Within LDA, CdAlBiS [R3m, rhombohedral] (remark: without LO-TO splitting) is found to have a highest optical phonon frequency at Γ of 404 cm^-1. ordered AlP₀.₂₅As₀.₇₅ [P-4m2, tetragonal] was studied in mTASK, where its average electron effective mass equals 0.30 m_0.